r2SCAN predicts that the L12 Al$_3$Sc Σ5 (310)[001] symmetric tilt boundary with Mn replacing Sc (GB solute coverage = 1.89 atoms nm⁻²) has a shortest Mn-Al contact of 2.69 Å, a dilation normal to the GB plane relative to the clean GB of -0.13 Å and a magnetic moment of the Mn solute of 3.36 Bohr magnetons.